corundum (alumina), defect pair of a carbon substitutional on aluminum and hydrogen in an interstitial position (C<sub>Al</sub>–H<sub>i</sub>), charge +2, atom: O with 1 C at 1.29 Å and 2 Al at 1.98 to 1.99 Å, 1.3 Å from the defect by PBEsol ΔSCF on r2SCAN geometries (remark: such values missed their lab check) -> O 1s core-level shift relative to the perfect crystal 3.21 eV
Sc-substituted GaN in the zinc blende structure, with a Sc cation site fraction of 50%, fully relaxed, single Ga<sub>24</sub>Sc<sub>24</sub>N<sub>48</sub> SQS by DFT-PBEsol -> a lattice parameter 4.672 Å
clean strained Ge(001)-(2×1), ε<sub>∥</sub> = −3.0%, reaction BH3(g) → BH2* + H* (dissociative adsorption) at the two atoms of one dimer (bare Ge and bare Ge), A = 2.41 nm² per surface cell by r2SCAN+rVV10 (remark: this method missed its lab check on barriers) -> E<sub>a</sub> (relative to the adsorbed state) 0.13 eV, transition-state energy relative to the separated reactants -1.31 eV
interstitial hydrogen at the coincidence boundary between RuAl(110) and the Ti-terminated TiN(111) surface, 1 solute per 1.64 nm², 13:21 surface unit cell match, twist angle 11.3°, TiN strain 1.7% and -1.2% by DFT-r2SCAN (remark: not checked against measurements; an idealized interface, with no sites tried inside the TiN; the conductor would break within itself first) -> energy to move a solute from an interstitial site in bulk RuAl to the TiN fracture surface (negative if bound) -1.68 eV